compound	case	functional	remark	expansion perpendicular to the domain wall [pm]
(31-40) 180° domain wall in wurtzite GaN	an IDB* with a kink every 3½ cells, whose step moves those kinks, at -2% biaxial strain across the polar axis	r²SCAN+rVV10	this method missed its lab check	5